[PBEsol] Bi2MnNiO6 [P21/c], Sb substituting for Bi, 1 in 8: M_tot per cell = 20 μ_B, maximum local spin moment = 2.611 μ_B
[vdW-DF-cx] intermetallic La₂Zr₃Zn₂ [No. 160], (11-20) face, film thickness 12.7 Å (remark: doubtful: it includes the strain energy of another functional's geometry): surface energy = 1.53 J/m^2
[PBEsol] gallium tin telluride Ga₂SnTe [No. 122], (110) face, film thickness 6.5 Å: surface energy = 0.50 J/m^2
[HSE06] geikielite (magnesium metatitanate), Te at the Ti position (Te_Ti), substituted fraction x = 1/8: substitution energy E_sub = 8.69 eV